Relaxed structures from a DFT study of these cases:
- off-center C on Al's site in PtAl2 (Fm-3m)
- C on Pt's site in PtAl2 (Fm-3m)
- an added C atom in PtAl2 (Fm-3m)
- the rearranged defect that replaces one Al with C in PtAl2 (Fm-3m)

They can include metastable forms and reference structures, such as a clean host or a free molecule. Learned potentials proposed many of the starting structures, and made any amorphous part.

A periodic cell (Al128CPt64), relaxed in r2SCAN:
193
Lattice="0 11.8118 11.8118 11.8118 0 11.8118 11.8118 11.8118 0" pbc="T T T"
Al 1.734 1.734 1.073
Al 7.353 7.353 1.431
Al 10.37 10.37 1.439
Al 4.522 4.522 1.567
Pt 2.927 0.09 2.879
Pt 0.09 2.927 2.879
Pt 2.975 2.975 2.978
Pt 5.896 2.955 2.967
Pt 2.955 5.896 2.967
Al 7.392 4.438 4.426
Al 4.438 7.392 4.426
Al 7.392 7.392 4.42
Al 10.344 7.393 4.418
Al 7.393 10.344 4.418
Al 10.341 10.341 4.418
Al 13.31 10.357 4.403
Al 10.357 13.31 4.403
Al 4.477 1.431 4.514
Al 1.431 4.477 4.514
Al 4.491 4.491 4.531
Al 13.245 13.245 4.496
Pt 5.935 5.935 5.938
Pt 11.821 5.918 5.905
Pt 8.868 8.868 5.898
Pt 5.918 11.821 5.905
Pt 11.801 11.801 5.921
Pt 14.769 14.769 5.92
Al 7.389 1.462 7.385
Al 4.435 4.435 7.406
Al 7.394 4.428 7.391
Al 10.323 4.445 7.361
Al 1.462 7.389 7.385
Al 4.428 7.394 7.391
Al 7.404 7.404 7.394
Al 10.342 7.388 7.377
Al 13.316 7.368 7.396
Al 4.445 10.323 7.361
Al 7.388 10.342 7.377
Al 10.332 10.332 7.395
Al 13.291 10.326 7.384
Al 16.234 10.318 7.39
Al 7.368 13.316 7.396
Al 10.326 13.291 7.384
Al 13.291 13.291 7.398
Al 16.242 13.285 7.402
Al 10.318 16.234 7.39
Al 13.285 16.242 7.402
Pt 5.916 2.949 8.862
Pt 14.751 5.839 8.91
Pt 2.949 5.916 8.862
Pt 8.87 5.915 8.865
Pt 11.819 8.846 8.864
Pt 17.708 8.838 8.869
Pt 5.915 8.87 8.865
Pt 8.846 11.819 8.864
Pt 14.763 11.809 8.865
Pt 5.839 14.751 8.91
Pt 11.809 14.763 8.865
Pt 8.838 17.708 8.869
Al 10.335 1.49 10.334
Al 7.385 4.435 10.335
Al 10.337 4.418 10.323
Al 4.435 7.385 10.335
Al 7.387 7.387 10.341
Al 13.301 7.375 10.338
Al 16.218 7.364 10.335
Al 1.49 10.335 10.334
Al 4.418 10.337 10.323
Al 10.33 10.33 10.332
Al 13.289 10.331 10.336
Al 16.241 10.33 10.337
Al 19.194 10.324 10.335
Al 7.375 13.301 10.338
Al 10.331 13.289 10.336
Al 13.291 13.291 10.335
Al 16.241 13.289 10.334
Al 19.198 13.281 10.335
Al 7.364 16.218 10.335
Al 10.33 16.241 10.337
Al 13.289 16.241 10.334
Al 16.243 16.243 10.332
Al 10.324 19.194 10.335
Al 13.281 19.198 10.335
Al 13.331 4.273 10.371
Al 10.351 7.369 10.354
Al 7.369 10.351 10.354
Al 4.273 13.331 10.371
Pt 5.907 5.907 11.812
Pt 11.863 5.852 11.779
Pt 8.857 8.857 11.814
Pt 14.765 8.862 11.817
Pt 11.812 11.812 11.806
Pt 17.717 11.812 11.808
Pt 5.852 11.863 11.779
Pt 8.862 14.765 11.817
Pt 14.769 14.769 11.819
Pt 20.663 14.765 11.812
Pt 11.812 17.717 11.808
Pt 14.765 20.663 11.812
Al 10.339 4.408 13.278
Al 13.252 4.538 13.312
Al 7.387 7.387 13.298
Al 10.357 7.354 13.258
Al 13.296 7.397 13.291
Al 16.232 7.399 13.293
Al 4.408 10.339 13.278
Al 10.33 10.33 13.279
Al 13.286 10.335 13.287
Al 16.245 10.336 13.287
Al 19.209 10.338 13.282
Al 7.354 10.357 13.258
Al 4.538 13.252 13.312
Al 7.397 13.296 13.291
Al 10.335 13.286 13.287
Al 13.287 13.287 13.287
Al 16.244 13.287 13.289
Al 19.2 13.288 13.286
Al 22.177 13.303 13.274
Al 7.399 16.232 13.293
Al 10.336 16.245 13.287
Al 13.287 16.244 13.289
Al 16.245 16.245 13.291
Al 19.196 16.241 13.289
Al 10.338 19.209 13.282
Al 13.288 19.2 13.286
Al 16.241 19.196 13.289
Al 13.303 22.177 13.274
Pt 17.73 8.859 14.749
Pt 20.695 11.824 14.747
Pt 8.859 17.73 14.749
Pt 11.824 20.695 14.747
Pt 8.876 5.89 14.756
Pt 5.89 8.876 14.756
Pt 11.804 8.853 14.753
Pt 8.853 11.804 14.753
Pt 14.766 11.81 14.763
Pt 11.81 14.766 14.763
Pt 17.718 14.764 14.763
Pt 14.764 17.718 14.763
Al 10.328 7.377 16.233
Al 13.282 7.385 16.239
Al 7.377 10.328 16.233
Al 10.32 10.32 16.236
Al 13.285 10.324 16.23
Al 16.254 10.33 16.236
Al 7.385 13.282 16.239
Al 10.324 13.285 16.23
Al 13.281 13.281 16.229
Al 16.248 13.284 16.235
Al 19.21 13.29 16.233
Al 13.284 16.248 16.235
Al 16.245 16.245 16.237
Al 19.199 16.245 16.245
Al 22.176 16.199 16.2
Al 10.33 16.254 16.236
Al 13.29 19.21 16.233
Al 16.245 19.199 16.245
Al 19.182 19.182 16.229
Al 16.199 22.176 16.2
Pt 14.764 8.854 17.708
Pt 11.798 11.798 17.701
Pt 8.854 14.764 17.708
Pt 14.764 14.764 17.695
Pt 20.678 14.765 17.705
Pt 17.706 17.706 17.736
Pt 23.594 17.72 17.732
Pt 14.765 20.678 17.705
Pt 20.655 20.655 17.715
Pt 17.72 23.594 17.732
Al 13.28 13.28 19.142
Al 10.325 10.325 19.187
Al 13.272 10.32 19.174
Al 10.32 13.272 19.174
Al 16.233 13.285 19.183
Al 13.285 16.233 19.183
Al 16.225 16.225 19.207
Al 19.172 16.208 19.212
Al 16.208 19.172 19.212
Al 19.181 19.181 19.199
Al 22.133 19.197 19.209
Al 19.197 22.133 19.209
Pt 14.762 11.783 20.628
Pt 11.783 14.762 20.628
Pt 23.612 20.687 20.685
Pt 20.687 23.612 20.685
Al 13.307 13.307 22
Al 19.167 19.167 22.176
Al 22.181 22.181 22.187
Al 16.059 16.059 22.261
C 14.594 14.594 23.017
Pt 11.907 11.907 23.614
Pt 17.638 17.638 23.592
Pt 20.673 20.673 23.62

A periodic cell (Al128CPt64), relaxed in r2SCAN:
193
Lattice="0 11.8118 11.8118 11.8118 0 11.8118 11.8118 11.8118 0" pbc="T T T"
Al 1.593 1.669 1.185
Al 7.357 7.354 1.44
Al 10.366 10.36 1.443
Al 4.505 4.564 1.565
Pt 2.953 0.13 2.839
Pt 0.062 2.937 2.908
Pt 5.844 2.937 2.908
Pt 5.922 8.861 2.941
Pt 8.88 11.817 2.938
Pt 2.953 2.995 3.005
Pt 2.953 5.913 2.983
Al 7.369 4.406 4.401
Al 4.446 7.396 4.433
Al 7.396 7.385 4.422
Al 10.354 7.382 4.415
Al 7.404 10.332 4.421
Al 10.347 10.336 4.419
Al 13.333 10.373 4.385
Al 10.351 13.302 4.411
Al 4.47 1.434 4.495
Al 1.422 4.488 4.532
Al 4.484 4.488 4.532
Al 13.247 13.246 4.495
Pt 5.942 5.921 5.931
Pt 8.881 8.854 5.9
Pt 5.926 11.811 5.893
Pt 11.813 11.795 5.914
Pt 14.765 14.771 5.93
Al 7.389 1.469 7.38
Al 4.436 4.434 7.408
Al 7.401 4.423 7.392
Al 10.348 4.411 7.386
Al 1.466 7.389 7.388
Al 4.44 7.389 7.388
Al 7.408 7.394 7.395
Al 10.351 7.376 7.384
Al 13.331 7.353 7.409
Al 4.461 10.311 7.351
Al 7.397 10.333 7.373
Al 10.339 10.329 7.395
Al 13.295 10.323 7.386
Al 16.234 10.323 7.386
Al 7.38 13.301 7.382
Al 10.329 13.281 7.38
Al 13.29 13.289 7.4
Al 16.24 13.289 7.4
Al 10.317 16.235 7.392
Al 13.282 16.246 7.408
Pt 2.953 5.918 8.863
Pt 8.88 5.902 8.868
Pt 11.826 8.84 8.865
Pt 17.703 8.84 8.865
Pt 5.923 8.869 8.868
Pt 8.845 11.811 8.866
Pt 14.765 11.811 8.867
Pt 11.804 14.761 8.865
Pt 17.725 14.761 8.865
Al 4.344 13.275 10.25
Al 10.338 1.489 10.334
Al 7.389 4.431 10.337
Al 10.353 4.41 10.329
Al 4.439 7.385 10.335
Al 7.394 7.381 10.338
Al 13.308 7.368 10.341
Al 16.222 7.368 10.341
Al 1.487 10.325 10.324
Al 4.419 10.325 10.324
Al 10.334 10.325 10.33
Al 13.289 10.332 10.336
Al 16.24 10.332 10.336
Al 19.195 10.325 10.33
Al 7.38 13.301 10.334
Al 10.33 13.284 10.335
Al 13.289 13.29 10.336
Al 16.24 13.29 10.336
Al 19.199 13.284 10.335
Al 7.364 16.222 10.329
Al 10.329 16.243 10.337
Al 13.286 16.244 10.334
Al 16.244 16.244 10.334
Al 10.323 19.192 10.338
Al 13.279 19.197 10.335
Al 10.36 7.361 10.36
Al 7.364 10.357 10.362
Al 13.404 4.226 10.453
Pt 11.878 5.842 11.784
Pt 5.909 5.908 11.812
Pt 8.858 8.857 11.811
Pt 14.765 8.864 11.818
Pt 11.81 11.812 11.807
Pt 17.719 11.812 11.807
Pt 5.837 11.878 11.788
Pt 8.862 14.764 11.814
Pt 14.765 14.771 11.819
Pt 20.668 14.764 11.814
Pt 11.809 17.719 11.812
Pt 8.859 20.668 11.811
Pt 14.765 20.662 11.812
Al 4.313 13.481 12.997
Al 10.325 4.413 13.286
Al 7.381 7.395 13.295
Al 10.36 7.354 13.252
Al 13.296 7.409 13.297
Al 16.233 7.409 13.297
Al 10.321 10.336 13.28
Al 13.283 10.338 13.288
Al 16.247 10.338 13.288
Al 19.208 10.336 13.28
Al 4.407 10.372 13.272
Al 7.352 10.36 13.254
Al 7.358 13.297 13.28
Al 10.329 13.288 13.286
Al 13.286 13.287 13.287
Al 16.244 13.287 13.287
Al 19.201 13.288 13.286
Al 22.172 13.297 13.28
Al 7.393 16.225 13.286
Al 10.334 16.243 13.288
Al 13.285 16.245 13.29
Al 16.245 16.245 13.29
Al 19.196 16.243 13.288
Al 10.336 19.207 13.295
Al 13.289 19.2 13.287
Al 16.241 19.2 13.287
Al 13.311 22.184 13.272
Al 13.213 4.564 13.377
Pt 8.838 11.817 14.75
Pt 8.866 5.903 14.754
Pt 5.882 8.888 14.751
Pt 11.796 8.861 14.753
Pt 14.765 11.811 14.764
Pt 11.81 14.765 14.762
Pt 17.719 14.765 14.762
Pt 8.852 17.715 14.754
Pt 14.765 17.718 14.761
Pt 11.836 20.7 14.751
Al 10.322 7.385 16.234
Al 13.272 7.396 16.245
Al 7.371 10.336 16.231
Al 10.314 10.332 16.233
Al 13.279 10.329 16.232
Al 16.251 10.329 16.232
Al 7.366 13.302 16.222
Al 10.317 13.29 16.23
Al 13.279 13.282 16.23
Al 16.25 13.282 16.23
Al 19.213 13.29 16.23
Al 13.285 16.246 16.234
Al 16.244 16.246 16.234
Al 22.161 16.217 16.213
Al 10.332 16.25 16.244
Al 19.198 16.25 16.244
Al 13.289 19.205 16.24
Al 16.24 19.205 16.24
Al 19.175 19.193 16.227
Al 16.196 22.184 16.197
Pt 14.765 8.854 17.709
Pt 11.792 11.811 17.705
Pt 8.851 14.765 17.705
Pt 14.765 14.763 17.691
Pt 20.679 14.765 17.705
Pt 11.829 17.716 17.73
Pt 17.7 17.716 17.73
Pt 23.587 17.732 17.743
Pt 14.765 20.679 17.704
Pt 20.649 20.666 17.712
Pt 17.717 23.606 17.726
Al 10.321 10.333 19.185
Al 13.257 10.311 19.162
Al 10.338 13.301 19.194
Al 13.289 13.277 19.156
Al 16.24 13.277 19.156
Al 13.298 16.223 19.2
Al 16.231 16.223 19.2
Al 19.181 16.223 19.198
Al 16.198 19.165 19.22
Al 19.178 19.187 19.196
Al 22.122 19.206 19.207
Al 19.191 22.141 19.207
Pt 14.765 11.757 20.603
Pt 8.873 11.811 20.678
Pt 11.849 14.751 20.686
Pt 17.681 14.751 20.686
Pt 20.65 17.714 20.679
Pt 23.606 20.681 20.68
Pt 14.765 17.62 20.753
Al 13.374 13.275 22.062
Al 19.17 19.173 22.171
Al 22.166 22.169 22.174
Al 16.126 16.038 22.265
C 14.765 14.466 23.125
Pt 11.881 11.878 23.6
Pt 17.652 17.653 23.596

A periodic cell (Al127CPt64), relaxed in r2SCAN:
192
Lattice="0 11.8118 11.8118 11.8118 0 11.8118 11.8118 11.8118 0" pbc="T T T"
Pt 2.954 2.939 0.043
Pt 1.072 0.805 0.805
Al 10.342 10.425 1.395
Al 4.43 4.428 1.482
Al 7.379 7.383 1.473
Pt 2.954 0.043 2.939
Pt 0.041 2.859 2.859
Pt 11.791 8.915 2.89
Pt 2.943 5.894 2.952
Pt 8.859 5.909 2.952
Pt 5.904 8.856 2.953
Al 4.43 1.482 4.428
Al 1.462 4.395 4.395
Al 4.43 4.433 4.433
Al 7.378 4.429 4.429
Al 4.421 7.382 4.43
Al 7.378 7.38 4.43
Al 10.352 7.398 4.408
Al 7.377 10.337 4.428
Al 10.334 10.344 4.414
Al 13.277 10.35 4.423
Al 10.356 13.265 4.397
Al 13.282 13.274 4.414
Pt 2.943 2.952 5.894
Pt 8.859 2.952 5.909
Pt 0.007 5.896 5.896
Pt 5.901 5.909 5.909
Pt 11.811 5.906 5.906
Pt 2.938 8.856 5.918
Pt 8.864 8.858 5.893
Pt 5.904 11.816 5.91
Pt 11.811 11.805 5.915
Pt 17.713 11.809 5.902
Pt 8.891 14.765 5.872
Al 7.379 1.473 7.383
Al 4.421 4.43 7.382
Al 7.378 4.43 7.38
Al 10.352 4.408 7.398
Al 1.436 7.417 7.417
Al 4.426 7.387 7.387
Al 7.387 7.383 7.383
Al 10.334 7.376 7.376
Al 13.295 7.375 7.375
Al 4.422 10.343 7.392
Al 7.382 10.333 7.378
Al 10.334 10.328 7.381
Al 13.292 10.329 7.381
Al 16.239 10.327 7.372
Al 7.388 13.305 7.372
Al 10.34 13.292 7.376
Al 13.288 13.288 7.382
Al 16.237 13.289 7.376
Al 10.341 16.245 7.37
Al 13.285 16.243 7.379
Pt 8.863 11.816 8.847
Pt 11.791 2.89 8.915
Pt 5.904 2.953 8.856
Pt 2.938 5.918 8.856
Pt 8.864 5.893 8.858
Pt 5.908 8.86 8.86
Pt 11.813 8.855 8.855
Pt 14.766 11.81 8.853
Pt 20.668 11.811 8.866
Pt 5.899 14.765 8.865
Pt 11.81 14.763 8.859
Pt 0.01 8.965 8.965
Al 7.377 4.428 10.337
Al 10.334 4.414 10.344
Al 4.422 7.392 10.343
Al 7.382 7.378 10.333
Al 10.334 7.381 10.328
Al 13.292 7.381 10.329
Al 16.239 7.372 10.327
Al 4.442 10.338 10.338
Al 7.395 10.331 10.331
Al 10.333 10.331 10.331
Al 13.293 10.331 10.331
Al 16.238 10.326 10.326
Al 19.188 10.338 10.338
Al 4.456 13.279 10.349
Al 7.395 13.292 10.329
Al 10.336 13.288 10.334
Al 13.291 13.289 10.331
Al 16.233 13.291 10.331
Al 19.183 13.287 10.339
Al 7.383 16.248 10.326
Al 10.336 16.243 10.329
Al 13.286 16.241 10.333
Al 16.237 16.251 10.331
Al 10.34 19.21 10.346
Al 13.284 19.205 10.35
Al 10.342 1.395 10.425
Al 13.277 4.423 10.35
Al 1.497 10.444 10.444
Pt 5.904 5.91 11.816
Pt 11.811 5.915 11.805
Pt 17.713 5.902 11.809
Pt 8.863 8.847 11.816
Pt 14.766 8.853 11.81
Pt 20.668 8.866 11.811
Pt 5.932 11.81 11.81
Pt 11.816 11.808 11.808
Pt 17.696 11.808 11.808
C 22.875 11.811 11.811
Pt 8.861 14.77 11.809
Pt 14.765 14.77 11.812
Pt 20.663 14.761 11.814
Pt 11.808 17.709 11.809
Pt 14.75 20.688 11.821
Al 22.165 13.204 13.204
Al 10.356 4.397 13.265
Al 13.282 4.414 13.274
Al 7.388 7.372 13.305
Al 10.34 7.376 13.292
Al 13.288 7.382 13.288
Al 16.237 7.376 13.289
Al 4.456 10.349 13.279
Al 7.395 10.329 13.292
Al 10.336 10.334 13.288
Al 13.291 10.331 13.289
Al 16.233 10.331 13.291
Al 19.183 10.339 13.287
Al 4.413 13.275 13.275
Al 7.392 13.288 13.288
Al 10.334 13.286 13.286
Al 13.29 13.289 13.289
Al 16.235 13.292 13.292
Al 19.18 13.281 13.281
Al 7.382 16.242 13.284
Al 10.334 16.24 13.289
Al 13.286 16.24 13.289
Al 16.239 16.246 13.293
Al 19.195 16.241 13.288
Al 10.333 19.201 13.28
Al 13.275 19.186 13.283
Al 16.234 19.2 13.285
Al 13.368 22.115 13.352
Pt 8.891 5.872 14.765
Pt 5.899 8.865 14.765
Pt 11.81 8.859 14.763
Pt 8.861 11.809 14.77
Pt 14.765 11.812 14.77
Pt 20.663 11.814 14.761
Pt 5.904 14.761 14.761
Pt 11.81 14.762 14.762
Pt 17.72 14.766 14.766
Pt 14.755 17.722 14.768
Al 10.341 7.37 16.245
Al 13.285 7.379 16.243
Al 7.383 10.326 16.248
Al 10.336 10.329 16.243
Al 13.286 10.333 16.241
Al 7.382 13.284 16.242
Al 10.334 13.289 16.24
Al 13.286 13.289 16.24
Al 16.239 13.293 16.246
Al 19.195 13.288 16.241
Al 10.336 16.243 16.243
Al 13.282 16.244 16.244
Al 16.239 16.242 16.242
Al 19.203 16.241 16.241
Al 22.224 16.176 16.176
Al 13.256 19.219 16.214
Al 16.242 19.197 16.238
Al 19.209 19.187 16.235
Al 16.209 22.185 16.209
Al 16.237 10.331 16.251
Pt 11.808 11.809 17.709
Pt 14.755 14.768 17.722
Pt 17.72 17.716 17.716
Pt 14.757 20.675 17.694
Pt 20.687 20.663 17.73
Al 10.34 10.346 19.21
Al 13.284 10.35 19.205
Al 10.333 13.28 19.201
Al 13.275 13.283 19.186
Al 16.234 13.285 19.2
Al 13.256 16.214 19.219
Al 16.242 16.238 19.197
Al 19.209 16.235 19.187
Al 16.232 19.192 19.192
Al 19.199 19.189 19.189
Al 22.195 19.227 19.227
Al 19.196 22.144 19.192
Pt 14.75 11.821 20.688
Pt 14.757 17.694 20.675
Pt 20.687 17.73 20.663
Pt 17.723 20.665 20.665
Al 13.368 13.352 22.115
Al 19.196 19.192 22.144
Al 16.209 16.209 22.185
Al 22.169 22.248 22.248
